Simulation summary

Pb2ZrNbO6 in P4/mmm, no. 123, started as Pmmm | DFT-r2SCAN | volume: 14 Å³/atom